Within DFT-PBE, Al1 Nb1 Os2 (Fm3̄m) is found to have a mean atomic volume of 15.0 Å3/atom.

Al1 Ga1 Sb2 (P4̄m2) (-3% equibiaxial strain in (001)) was studied in DFT (r2SCAN), where its mean atomic volume equals 28.3 Å3/atom.

Within SevenNet-l3i5 (machine-learned potential), Hf2Ta3NbN6 (P-6m2) is found to have a lowest optical-branch frequency at the BZ center (negative for an imaginary mode) of 55.97 cm⁻¹.

Within WC, Co5 Ge3 Ni2 Si1 (P6̄m2) (12 GPa) is found to have a near-Fermi-level density of states (DOS, window half-width ≈ 0.4 eV) of 0.815 states/eV per atom, a spin polarization around the Fermi energy of -22.48 % and a largest local spin magnetic moment μ_spin of 0.754 μ_B.

Nb1 Se8 Ta1 W2 (Cmmm) was studied in DFT-PBE, where its theoretical band-gap energy equals 0.00 eV.

Within GW (G0W0 from PBE), Hf1 S1 Se1 (P3m1) is found to have a theoretical band-gap energy of 1.26 eV.

Within DFT-PBEsol, a 2D slab of Mo2 S6 Ti1 (in the unit cell of TiSn₂S₆) is found to have a work function φ of 5.97 eV.

Al1 In2 N2 Sb1 (Imm2) was studied in AM05 (remark: without LO-TO splitting), where its highest phonon wavenumber at q = 0 (without LO–TO splitting) equals 669 cm⁻¹.

Al1 B1 N2 (R3m) (5 GPa) was studied in GW (G0W0 from PBE), where its theoretical band-gap energy equals 4.57 eV.

Ca3 S1 Si1 (Pm3̄m) was studied in DFT-PBE, where its mean atomic volume equals 28.7 Å3/atom.

Within PBEsol+D3(BJ), F4 In1 Na1 (R3̄m) is found to have a mean atomic volume of 12.4 Å3/atom.

Within DFT-PBE, Ge2 Si1 Sn1 (P3m1) is found to have a mean atomic volume of 25.8 Å3/atom.

Within DFT-PBEsol, rhombohedral BiAlO₃ is found to have a mean atomic volume of 11.0 Å3/atom.

Within DFT-PBE, B3 AlSb (-0.8% [110] uniaxial strain) is found to have a strain energy of 0.535 meV/atom and a uniaxial stress σ (positive in tension) of -0.623 GPa.

Within DFT-PBE, Ge1 Si10 Sn1 (Cm) ([001]–[010] shear strain: +0.75%) is found to have a strain energy of 0.220 meV/atom and a σ_shear of 0.433 GPa.

Ag1 Co3 (Imm2) was studied in DFT-PBEsol, where its first-shell Ag bond distance (max.) equals 2.755 Å.